First-principles data

- 1T-HfSe2 (P-3m1), at 600 K: r2SCAN+rVV10 median mean free path (MFP) of heat-conducting phonons 32 nm, median heat-carrier speed 2.5 km/s, median heat-carrier lifetime 11 ps